First-principles data

cubic Mg-Y-Au compound MgYAu2 (#225)
functional: DFT (r2SCAN)
volume: 20.5 Å³ per atom